Calculated properties

compound  symmetry  case  lab value  theory  remark  result
rhombohedral HfTiN$_2$ (11-20)  R-3m, #166  6.2 Å film  -  r2SCAN meta-GGA  -  E$_{vac}$ − E$_F$ 3.16 eV
hexagonal V$_4$AuC$_2$S  P-6m2, #187  point defect Fe$_{\mathrm{V}}$ (site 2 of 2), 1 in 16  -  DFT (PBEsol)  -  substitution energy E$_{sub}$ 1.36 eV
orthorhombic BaIr$_2$Sn$_2$  Cmme, #67  point defect Rh$_{\mathrm{Ir}}$ (4-fold site), 1 in 12  -  DFT-LDA  doubtful: it includes the strain energy of another functional's geometry  substitution energy E$_{sub}$ -0.45 eV
SrAg2Al2  P4/nmm  (110) surface, 6.6 Å film  -  HSE12s  -  theoretical electronic band gap 0.00 eV
LaCr2P2  I4/mmm  Co substituting for Cr, 1 in 10  -  DFT (PBEsol)  -  N(E) within ~0.4 eV of E$_F$ 0.914 states/eV per atom; DOS spin polarization near E$_F$ 15.10 %; net spin magnetic moment per cell 7.384 Bohr magnetons; largest atomic spin magnetic moment 1.078 Bohr magnetons
trigonal Co$_2$Ag  P-3m1, #164  -  -  DFT (PBEsol)  -  cell volume per atom 12.6 Å³/atom
triclinic Ni$_2$SeTe$_2$  P-1, #2  -  -  HSE06 hybrid DFT  -  N(E) within ~0.2 eV of E$_F$ 0.424 states/eV per atom
monoclinic FePt$_3$Ga (010)  C2/c, #15  14.5 Å film  -  HSEsol  -  theoretical electronic band gap 0.00 eV
monoclinic Fe$_2$Nb$_2$O$_7$ (010)  C2/m, #12  12.1 Å film  -  HSEsol  doubtful: this k-mesh is coarse for a metal  ionization energy 5.89 eV
TiFe7  Im-3m  neutral Fe vacancy (next to 8 Fe), 32-atom cell, Ti-rich  -  r2SCAN meta-GGA  doubtful  energy of formation 2.23 eV
Na4UO5  I4/m  V substituting for U, 1 in 4  -  DFT (PBEsol)  doubtful  substitution energy E$_{sub}$ 5.57 eV
monoclinic SrMn$_2$F$_6$ (010)  C2/m, #12  8.1 Å film  -  HSEsol  not the ground state  ionization energy 6.28 eV
monoclinic YInSe$_3$ (100)  P2$_1$/m, #11  13.9 Å film  -  rSCAN  doubtful: it includes the strain energy of another functional's geometry  surface energy γ 0.20 J/m^2
rhombohedral NaLiMgCoF$_6$  R3, #146  -  -  r2SCAN+rVV10  -  largest atomic spin magnetic moment 2.768 Bohr magnetons
tetragonal BaSr$_2$AlO$_4$F  I4/mcm, #140  point defect Ca$_{\mathrm{Sr}}$, 1 in 8  -  MACE-MPA-0 (machine-learned potential)  -  substitution energy E$_{sub}$ -0.02 eV
tetragonal AlBSb$_2$  I-42d, #122  -  -  HSEsol  -  reciprocal of the direction-averaged inverse hole effective mass 0.327 m0
orthorhombic BaAu$_2$SnS$_4$  C222$_1$, #20  vanadium on the Sn site, 1 in 4  -  HSE06 hybrid DFT  -  cell length a 6.556 Å; b lattice parameter 11.23 Å; lattice parameter c 11.41 Å; mean distance between the dopant and its 4 nearest neighbours 2.239 Å; atomic volume change ΔΩ/Ω$_0$ -0.751 %
monoclinic PdZrWSe$_6$  Cm, #8  two-dimensional structure, 2 layers  -  rev-vdW-DF2  -  theoretical electronic band gap 0.00 eV
monoclinic BaTiO$_3$ (100)  C2/m, #12  12.9 Å film  bulk BaTiO3 (tetragonal, P4mm): smallest direct gap 3.05 eV (single crystal, 298 K, from k^2 extrapolation, optical absorption edge)  HSE06 hybrid DFT  -  theoretical lowest direct bandgap 5.013 eV
rhombohedral UO$_2$F$_2$  R-3m, #166  two-dimensional structure, 1 layer  -  r2SCAN+rVV10+SOC  -  cleavage energy E$_{cl}$ 0.20 J/m^2
Ba2PI  R-3m  neutral P-on-I antisite, 28-atom cell, from the pure elements  -  HSE06 hybrid DFT  doubtful: it includes the strain energy of another functional's geometry  energy of formation 4.46 eV
TlAlPo2  I4/mcm  (101) surface, 10.7 Å film  -  r2SCAN meta-GGA  -  theoretical electronic band gap 1.37 eV
tetragonal InGa$_2$Al$_2$N$_5$ (110)  I4mm, #107  4.3 Å film  -  HSE06 hybrid DFT  -  ionization energy 4.80 eV
monoclinic Nb$_2$B$_3$  C2/c, #15  point defect Hf$_{\mathrm{Nb}}$ (12-fold site), 1 in 20  -  SOGGA  -  N(E) within ~0.4 eV of E$_F$ 0.281 states/eV per atom